Crystal & Space group & Case & Method & Remark & Electron effective mass [m_e] \\
\hline
C$_{5}$H$_{4}$N$_{2}$O$_{3}$S$_{2}$ & P$\bar{1}$ & - & r²SCAN+D3(BJ) & doubtful: the cell isn't fully relaxed & 2.31 \\
Cd$_{2}$Zn$_{4}$S$_{2}$TeSe$_{3}$ & Cm & - & DFT (PBEsol) & - & 0.09 \\
Ga5P2AsSb2 & I-4m2 & - & DFT (PBEsol) & doubtful: the gap is so narrow that the bands may be inverted & 0.03 \\
tin disulfide & - & free-standing 2D crystal, strained -1.2% along both in-plane axes & r2SCAN meta-GGA & - & 0.37 \\
LiNbO3-type lithium tantalate & - & - & r2SCAN meta-GGA & doubtful & 1.07 \\
ordered Mg$_{0.5}$Cd$_{0.5}$PbO$_{2}$ & Pmm2 & - & r²SCAN+rVV10 & - & 0.65 \\
Li2MgZnF6 & P4/mmm & - & rev-vdW-DF2 & - & 0.61 \\
B$_{5}$AlN$_{4}$P$_{2}$ & R3 & -0.5% (0001) biaxial strain & GFN1-xTB (tight binding) & - & 0.70 \\
Na$_{4}$MgSi$_{2}$Se$_{6}$ & C2 & -2% strain applied along the [100] axis & HSE06 hybrid DFT & doubtful & 0.71 \\
C$_{7}$H$_{7}$NO$_{2}$Se$_{4}$ & P2$_{1}$/c & using the C$_{7}$H$_{7}$NO$_{2}$S$_{4}$ cell parameters & r²SCAN+rVV10 & - & 2.07 \\
Cd3Be2STe4 & Cm & - & OFR2 & - & 0.15 \\
Ta$_{2}$MoO$_{8}$ & Cmm2 & - & r2SCAN meta-GGA & doubtful & 2.78 \\
HfSi$_{6}$C$_{7}$ & Imm2 & - & r2SCAN meta-GGA & - & 0.39 \\
ordered Cd$_{0.5}$Zn$_{0.5}$Se$_{0.75}$Te$_{0.25}$ & C2 & - & mBEEF & - & 0.11 \\
C$_{12}$H$_{6}$S$_{6}$ & C2/c & - & r²SCAN+D3(BJ) & doubtful & 2.13 \\
cesium cyanide & Pmmn & - & DFT (PBEsol) & doubtful & 1.02 \\
ScSn$_{2}$TaO$_{6}$ & Fm$\bar{3}$m & - & DFT-LDA & - & 0.24 \\
Sc$_{5}$GaN$_{6}$ & C2/m & ε$_{biax}$ = +3% in the (001) plane, all other strains zero & DFT (PBEsol) & - & 0.29 \\
1T-hafnium diselenide & P$\bar{3}$m1 & - & r²SCAN+D3(BJ) & - & 0.49 \\
NaLiBeGeSe$_{4}$ & I$\bar{4}$ & +1% strain applied along the [001] axis & r2SCAN meta-GGA & - & 0.69 \\
dimorphite (tetraarsenic trisulfide) & - & - & r²SCAN+D3(BJ) & - & 1.00 \\
SrSnZr$_{2}$O$_{6}$ & R3 & - & r2SCAN meta-GGA & - & 2.10 \\
CsBe4As3 & P4/mmm & - & DFT-LDA & - & 0.34 \\
CsYHgSe$_{3}$ & Cmcm & - & r2SCAN meta-GGA & - & 0.27 \\